Calculated properties

Formula & Space group & Functional & Remark & Alloy formation enthalpy from the Amm2 parent compounds SnSi3Ge4 and SnSi3C4 [meV/atom] \\
\hline
Sn2Si6GeC7 & Imm2, no. 44 & DFT (PBEsol) & doubtful: it includes the strain energy of another functional's geometry & 304.3 \\